First-principles data

crystal, case, method, remark, result
amorphous SiO2 slab carrying 4.1 F atoms per nm² of surface, "etch step (*O)3SiF + HCl(g) → (*O)2SiClF + *OH (HCl breaking the Si-O back bond), at the Si that starts bonded to F at 1.56, O at 1.61, O at 1.62 and O at 1.64 Å, whose 1.64 Å bond breaks, 1.45 nm² cell", r²SCAN+rVV10, "one patch of a glass that a learned potential made; one site of one small amorphous model; the surface is metastable, as it has a lower form", zero-point correction to the activation barrier (from the adsorbed state) 0.01 eV; zero-point correction to the transition-state energy (relative to the separated reactants) 0.05 eV; zero-point correction to the adsorption energy before reaction 0.03 eV; zero-point correction to the reaction energy (from the separated reactants to the product) 0.11 eV
bare TiN(100), "reaction Ta(NtBu)(NEt2)3 → Ta(NtBu)(NEt2)2* + NEt2* (dissociative adsorption), 1.16 nm² cell", r²SCAN+rVV10, crowded by its periodic images, zero-point correction to the activation barrier (from the adsorbed state) -0.04 eV; zero-point correction to the transition-state energy (relative to the separated reactants) -0.04 eV